formula	symmetry	method	remark	E_mix (ref. La2CuO4 and Ce2CuO4, both I4/mmm) [meV per atom]
LaCeCuO4	Cmcm	PBEsol	doubtful: the cell and its end members may not have kept one structure	-39.09